First-principles data

Compound	Symmetry	System	Functional	Remark	Result
cubic La2O3	Ia-3, No. 206	Ba-on-La substitution (BaLa) (site 2 of 2), 1/16 substitution	r²SCAN	-	lattice parameter a 11.42 Å; ⟨d_NN⟩ (dopant site, 6-fold coordination) 2.662 Å; per-atom volume change ΔV/V_0 1.157 %
SnGeTe2	Cm, No. 8	(010) surface, slab thickness = 4.3 Å	PBEsol	-	mean nearest-neighbour (NN) spacing 2.803 Å; film thickness measured between the outermost atomic centers 2.258 Å; shortest interatomic contact 2.756 Å
Al3GaNAs3	Cm, No. 8	-	SevenNet-0 (machine-learned potential)	-	mixing energy relative to Ga4NAs3 and Al4NAs3 in the I-42m structure -11.18 meV/atom
HfZr2TiO8	I-4	neutral Zr vacancy (4-fold site), 24-atom cell, from the pure elements	BLYP	doubtful: it includes the strain energy of another functional's geometry	formation energy E_f 16.3 eV
BN	P-6m2, No. 187	sheet, 1 monolayer	LDA	-	ionization potential (IP) 6.1 eV
ZnSiN2	R3m, No. 160	(11-20) surface, slab thickness = 4.6 Å	HSE06@PBE	-	electron affinity 4.3 eV
orthorhombic ZnCl2	-	(100) surface, slab thickness = 12.8 Å	PBE0@PBE	-	calculated smallest valence-to-conduction band gap at the same k-point 5.517 eV
Cd5HgS5Se	P31m, No. 157	neutral Cd vacancy defect (VCd) (next to 4 S), periodic cell with 36 atoms	PBEsol	-	calculated widest gap in the density of states around E_F 0.860 eV; calculated E_LUMO − E_HOMO 0.000 eV
Zn5SeTe4	R3m, No. 160	-	SevenNet-0 (machine-learned potential)	without LO-TO splitting	maximum zone-center phonon frequency (no LO-TO splitting) 194 1/cm
HfZrTi2S8	P3m1, No. 156	-	LDA	-	calculated E_LUMO − E_HOMO 0.000 eV
TiMo3N2	Imm2, No. 44	(010) surface, slab thickness = 6.3 Å	MACE-MPA-0 (machine-learned potential)	-	surface energy σ 2.0 J/m²
WSSe	P-3m1, No. 164	-	r²SCAN	-	hole eff. mass (directional harmonic avg.) 0.707 m0